{"compound": "NaNi4Zn8", "space_group": "I4/mmm", "method": "r²SCAN", "magnetic moment per atom [Bohr magnetons per atom]": 0.00}
{"compound": "O3-NaScO2", "space_group": "R-3m", "method": "r²SCAN", "magnetic moment per atom [Bohr magnetons per atom]": 0.00}
{"compound": "KNaS2", "space_group": "P-62m", "method": "r2SCAN+rVV10", "magnetic moment per atom [Bohr magnetons per atom]": 0.00}
{"compound": "Zn2FeGaTi2(PO4)6", "space_group": "R3", "method": "r2SCAN+U", "remark": "the magnetic order is undecided", "magnetic moment per atom [Bohr magnetons per atom]": 0.14}
{"compound": "Sr2CaUO6", "space_group": "P21/c", "method": "r2SCAN+rVV10", "magnetic moment per atom [Bohr magnetons per atom]": 0.00}
{"compound": "Sr2Cu2ZnO2S2", "space_group": "I4/mmm", "method": "r²SCAN", "magnetic moment per atom [Bohr magnetons per atom]": 0.00}
{"compound": "Dy3Se4", "space_group": "I-43d", "method": "r2SCAN+rVV10", "remark": "4f moments left out", "magnetic moment per atom [Bohr magnetons per atom]": 0.00}
{"compound": "Mg3Ir", "space_group": "P63/mmc", "method": "BEEF-vdW", "magnetic moment per atom [Bohr magnetons per atom]": 0.00}